formula & system & functional & remark & result \\
\hline
transition state for the gas-phase ligand-exchange reaction WH2F4 + SiH4 → WH3F3 + SiH3F & singlet path & ωB97X-D3(BJ) & a structure keeps a stray imaginary mode & length of the forming Si–F bond 1.82 Å; MBO(Si···F) for the bond being formed 0.61 \\
the product complex of the gas-phase protolysis SiF(NH2)3 + NH3 → Si(NH2)4 + HF & singlet & ωB97X-D3(BJ) & - & d(Si–F) for the bond broken by the reaction 3.30 Å; Si-F Mayer bond order (bond broken by the reaction) 0.06; d(H–N) for the bond broken by the reaction 1.63 Å; H-N Mayer bond order (bond broken by the reaction) 0.18; r_Si–N (bond formed during the reaction) 1.76 Å; Mayer bond order of the Si–N bond formed in the reaction 1.03 \\
second transition state in the aqueous cleavage of the Si-F bond of Si(OH)3-F by acid hydrolysis with H3O⁺ & 1 further explicit water, etchant at 1 mol/L, associative path; at this point: Si-F breaks and H transfer & B3LYP-D4/C-PCM & - & interatomic distance r(Si-F) for the bond to the departing group 2.309 Å; magnitude of the imaginary wavenumber 151 cm-1 \\
reaction of SiHF(CH3)2 with HF to form SiHF2CH3 and CH4 in the gas phase & - & ωB97X-D3(BJ) & - & interatomic distance R(Si-F) of the newly created bond in the first product 1.60 Å; MBO of the newly formed Si–F bond in product 1 1.11; Hirshfeld charge of Si in the first product 0.52 e; H-C distance (new bond, second product) 1.10 Å; Mayer bond order of the new H-C bond in the second product 1.00 \\